| formula | symmetry | case | theory | bond length d of the most stretched Ge–Ge pair at a shear strain of 17.5% [Å] | bond length d of the most stretched Ge–Ge pair at a shear strain of 21% [Å] |
|---|---|---|---|---|---|
| Ge | Fd-3m | in shear on (111) along [-1-12], other stresses relaxed | DFT-r2SCAN | 2.511 | 2.538 |